r2SCAN meta-GGA predicts that trigonal Au$_{5}$Sn$_{4}$Bi in P3m1, #156 has a near-Fermi-level density of states (DOS, window half-width ≈ 0.2 eV) of 0.327 states/eV per atom. r2SCAN meta-GGA predicts that Ru2N in I41/amd has a near-Fermi-level density of states (DOS, window half-width ≈ 0.2 eV) of 1.186 states/eV per atom. MS-PBEl gives NaCrF6 in Fm-3m (on the lattice of NaMoF6) (remark: doubtful: the average over energy may be far from the value at the Fermi level itself, and can even change the other way) a near-Fermi-level density of states (DOS, window half-width ≈ 0.2 eV) of 0.993 states/eV per atom. PBEsol+SOC gives tetragonal Ta$_{2}$Co$_{3}$NiSi$_{4}$ in P$\bar{4}$m2, #115 (at the lattice parameters of Hf$_{2}$Co$_{3}$NiSi$_{4}$) a near-Fermi-level density of states (DOS, window half-width ≈ 0.2 eV) of 0.601 states/eV per atom, a maximum local spin moment of 0.496 Bohr magnetons and a largest absolute orbital contribution to an atom's magnetic moment of 0.040 Bohr magnetons.